DFT-PBEsol gives AlGa2B6 (aluminum gallium boride) (No. 166) a volume per atom of 9 Å3/atom.
Experiment gives ScAlO3 (GdFeO3-type perovskite, Pnma) a bulk modulus of 218 GPa (isothermal, from high-pressure compression). DFT (r2SCAN) gives scandium aluminate (ScAlO3) (No. 11) a bulk elastic modulus of 161 GPa.
SevenNet-0 (machine-learned potential) predicts that the Ru-Zn compound Ru3Zn (No. 47) has a G_Hill of 41.50 GPa, a Young's modulus (Voigt–Reuss–Hill average) of 117.9 GPa, a Poisson's ratio from the Hill-averaged bulk and shear moduli of 0.421, a longitudinal wave velocity of the polycrystalline aggregate of 5.263 km s⁻¹, a S-wave velocity of the polycrystalline material of 1.943 km s⁻¹ and a θD from elastic constants of 273.0 K.
DFT (r2SCAN) gives the Sc-Ir-Ga compound Sc2Ir3Ga (No. 166) a formation enthalpy of -0.9 eV atom⁻¹.